DFT results

Mn4Co8Sn3Sb (space group Pm-3m); DFT (r2SCAN); theoretical density: 9.21 g/cc; energy above the lowest-energy combination of other phases: -2 meV per atom; atomization energy per atom: 4.09 eV/atom; DOS at E_F: 0.31 per eV per atom
Pu3PbB (space group Pm-3m); DFT (r2SCAN); magnetization M: 3.14 μB per atom
sodium gadolinium fluoride (NaGdF4) (space group P3); r²SCAN+rVV10; calculated bandgap: 6.49 eV
beryllium sulfate (BeSO4) (space group P3_121); DFT (r2SCAN); heat of formation: -1.97 eV/atom [expt.: BeSO4 (tetragonal, I-4): formation enthalpy -1200.8 kJ/mol (298 K)]
lanthanum nickel manganite (La2NiMnO6) (space group P2_1/c); DFT-PBE; calculated direct band gap: 0.99 eV
TlLuS2 (space group R3m); r²SCAN+rVV10; V/N: 24.7 Å3/atom
OH3Br (space group R3m); DFT-PBE; magnetization M: 0.00 μB per atom
Eu2GaGe3 (space group P-3m1); DFT (r2SCAN); V/N: 23.5 Å3/atom
nickel dioxide (NiO2) (space group Pnnm); DFT-PBE; heat of formation: -0.58 eV/atom
LuCoSi (space group P6_3mc); DFT (r2SCAN); magnetization M: 0.00 μB per atom
TaOsSb (space group F-43m); DFT (r2SCAN); heat of formation: -0.34 eV/atom
TiTaVB6 (space group P6mm); DFT-PBE; V/N: 8.5 Å3/atom
Ba2CeTaO6 (space group C2/m); r²SCAN+U; V/N: 16.0 Å3/atom
KLaMgMoO6 (space group F-43m); DFT (r2SCAN); heat of formation: -2.74 eV/atom
La2AgRuO6 (space group P2_1/c); DFT (r2SCAN); heat of formation: -2.34 eV/atom
calcium amide (Ca(NH2)2) (space group I4_1/amd); r²SCAN+rVV10; heat of formation: -0.71 eV/atom [expt.: formation enthalpy -383.4 kJ/mol, or -0.5677 eV/atom]